{"compound": "ScZnAlO₄", "space_group": "R3m", "system": "uniaxial strain ∥ [0001]: -1.2%", "method": "DFT-PBEsol", "energy relative to the unstrained cell [meV/atom]": 1.175, "uniaxial stress, positive in tension [GPa]": -2.672}